First-principles data

Ba₇Al₄Ge₉ (space group Fmm2); r2SCAN; density: 4.91 g/cm^3; E_hull (compound itself excluded from the hull): 2 meV/atom; cohesive energy per atom: 3.80 eV per atom; electronic density of states at the Fermi level N(EF): 0.37 per eV per atom